Simulation summary

CO on the α-Al2O3(1-102) facet, hydroxylated with 4.1 terminal and 4.1 bridging OH per nm², undissociated, 0.82 molecules/nm²
functional: r2SCAN+rVV10
remark: not checked against measurements
E_ads (negative for stable adsorption): -0.83 eV

gas-phase ligand exchange between Ti(CH3)Cl3 and AlI3 to form TiCl3I and Al(CH3)I2
functional: ωB97M-V on a saddle from the learned potential OrbMol-v2
remark: not checked against measurements; DFT didn't confirm this saddle
electronic energy of the singlet transition state relative to the separated reactants: 16.0 kJ/mol

a-InGaZnO4 at a low density of 4.75 g/cm³, O atom (bonded to 1 In and 2 Zn; 3.10 Å from the defect) at an O vacancy with one H 3.0 Å away (charge -1; as H on metal; the missing O was bonded to 2 In and 1 Zn; the metals nearest to the vacant site are In at 1.4 Å, In at 2.4 Å, Zn at 2.6 Å, Ga at 3.1 Å and In at 3.7 Å)
functional: HSE06 on r2SCAN geometries
remark: such values missed their lab check; a learned potential made the glass; metals trap two of the electrons, and in HSE06 such forms are almost never as stable as charge +1
¹⁷O quadrupolar coupling constant C_Q: 5.06 MHz

OsAl (Pm-3m), Ga migration by the vacancy mechanism, on Os's site, paired with a vacancy of Os
functional: r2SCAN
q_Bader(Ga) at the transition state: -0.36 e
m_Ga at the TS: 0 μ_B
V_rel (saddle point): 5.2 Å^3
minimum Ga-Al distance at the transition state: 2.65 Å
minimum Ga-Os distance at the transition state: 2.80 Å